Within DFT-LDA, a sheet of ZrSSe is found to have a calculated largest E$_g$ near the Fermi energy of 0.696 eV and a calculated energy of the lowest unoccupied state relative to the highest occupied state of 0.696 eV.